Calculated properties

a-InGaZnO4 at a low density of 4.75 g/cm³, In atom (bonded to 6 O; 3.77 Å from the defect) at interstitial H (charge -1; as a hydroxyl; nearest metals In at 2.5 Å, Zn at 2.5 Å, In at 2.8 Å, Ga at 2.9 Å and In at 3.0 Å) | DFT-r2SCAN (remark: not checked against measurements; a learned potential made the glass; metals trap two of the electrons, and in HSE06 such forms are almost never as stable as charge +1; without the cell's charged background, about 0.2 eV higher per unit of positive charge; with the core hole its sign may differ) | initial-state ΔBE(In 1s) vs. the In mean in the defect-free film -0.37 eV | initial-state contribution to the In 1s binding energy shift, referenced to the same atom with no defect present -0.09 eV